Computed values

LDA gives a slab cut parallel to the (100) plane of RbIn$_4$I$_5$ (approximately 11 Å thick, {310} in cubic notation, with thallium replacing the outermost indium) an ionization potential (IP) of 4.65 eV.

r²SCAN predicts that the YScCS (11-20) surface [P6$_3$mc] (slab thickness = 8.9 Å) has an ionization potential (IP) of 3.81 eV.

HSE06 predicts that the RbHgF$_2$Br (110) surface [P2$_1$/m] (slab thickness = 7.8 Å) has an ionization potential (IP) of 7.64 eV.

HSEsol predicts that the ScTlGeCl$_6$ (11-20) surface [P312] (slab thickness = 6.7 Å) has an ionization potential (IP) of 7.69 eV.

r2SCAN+SOC gives the Ba$_2$TiSe$_4$ (100) surface [I4/mmm] (slab thickness = 9.8 Å) an ionization potential (IP) of 4.40 eV.

PBEsol predicts that the CsPb$_2$Cl$_5$ (100) surface [Immm] (slab thickness = 10.8 Å) has an ionization potential (IP) of 6.10 eV.

HSE06 predicts that the (100) surface of NaLiSeO4 [I-4] (7.9 Å film) has an ionization potential (IP) of 8.72 eV.

HISS gives the (010) surface of La2CoPtO6 [P21/c] (5.8 Å film) an ionization potential (IP) of 6.17 eV.

LDA predicts that the ordered Cd$_{0.5}$Hg$_{0.5}$S (100) surface [P-4m2] (slab thickness = 6.2 Å) has an ionization potential (IP) of 5.80 eV.

PBEsol+SOC gives the FrKCl$_2$ (11-20) surface [R-3m] (slab thickness = 7.0 Å) an ionization potential (IP) of 5.30 eV.

LDA gives a S-on-Se substitution (S$_{Se}$) (site 2 of 5) in a sheet of ordered W$_{0.4}$Mo$_{0.6}$Se$_2$ (1/20 substitution) an ionization potential (IP) of 5.68 eV.

PBEsol gives a S-on-Br substitution (S$_{Br}$) (site 2 of 3) in a sheet of AuAlClBr$_3$ (1/18 substitution) (remark: doubtful) an ionization potential (IP) of 6.47 eV.

HSE06 gives the Sr$_4$Bi$_2$O (100) surface [I4mm] (slab thickness = 5.0 Å) an ionization potential (IP) of 2.66 eV.

r2SCAN+D3(BJ) gives a 2D sheet of ordered Sn$_{0.5}$Ge$_{0.5}$Se$_2$ [P2$_1$/m] (1L) an ionization potential (IP) of 6.05 eV.

HSE06 gives the (100) surface of Cs4RuO4 [I4/m] (8.5 Å film) (remark: not the ground state) an ionization potential (IP) of 2.49 eV.

r²SCAN gives the Tl$_2$MnSnCl$_6$ (11-20) surface [R-3] (slab thickness = 3.7 Å) (remark: not the ground state) an ionization potential (IP) of 5.58 eV.

r²SCAN predicts that the ThCrS$_3$ (100) surface [Pnma] (slab thickness = 7.1 Å) (remark: not the ground state) has an ionization potential (IP) of 4.74 eV.

PBEsol gives the Ga$_2$SnTe (110) surface [I-42d] (slab thickness = 10.9 Å) an ionization potential (IP) of 4.43 eV.

EV93 gives the HgZn$_2$S$_3$ (100) surface [Imm2] (slab thickness = 7.8 Å) an ionization potential (IP) of 5.62 eV.

HSE06@PBE gives the Al$_2$GaP$_2$As (010) surface [Imm2] (slab thickness = 3.9 Å) an ionization potential (IP) of 6.12 eV.

r²SCAN predicts that a slab cut parallel to the (110) plane of TiVO$_4$ (~14 Å thick ({112} of the parent tetragonal lattice), outermost O replaced by Se) (remark: doubtful: the cell isn't fully relaxed) has an ionization potential (IP) of 5.39 eV.

LDA gives a 2D sheet of CrSiTe$_3$ [R-3] (thickness of 2 layers) an ionization potential (IP) of 5.24 eV.

SCAN+rVV10 predicts that the FrNa$_2$AsS$_4$ (100) surface [I-42m] (slab thickness = 7.2 Å) has an ionization potential (IP) of 5.67 eV.

r²SCAN gives the GeTe$_2$ (001) surface [C2/c] (slab thickness = 11.5 Å) an ionization potential (IP) of 5.57 eV.

r2SCAN+D3(BJ) predicts that a 2D sheet of gamma-H$_4$NI (1L) has an ionization potential (IP) of 6.90 eV.

rVV10 predicts that a 2D sheet of AlOCl [Pca2$_1$] (1L) has an ionization potential (IP) of 8.17 eV.

HSE06 predicts that the K$_3$NbSe$_2$Te$_2$ (110) surface [Fmm2] (slab thickness = 16.2 Å) has an ionization potential (IP) of 5.59 eV.

r²SCAN gives a neutral F vacancy (site 1 of 3) in a sheet of Ge2SnF8 (33-atom cell) (remark: doubtful) an ionization potential (IP) of 6.18 eV.

HSE06 gives the (111) surface of Tl2PtCl6 [Fm-3m] (16.8 Å film) an ionization potential (IP) of 7.64 eV.

r2SCAN+D3(BJ)+SOC predicts that a 2D sheet of LaH$_2$I [P-3m1] (thickness of 2 layers) has an ionization potential (IP) of 6.30 eV.

r²SCAN gives the (100) surface of Hg3ZnTe4 [I-42m] (12.8 Å film) an ionization potential (IP) of 5.36 eV.

HSE06 gives the (110) surface of K3In2Br5 [I4/mmm] (6.5 Å film) an ionization potential (IP) of 5.26 eV.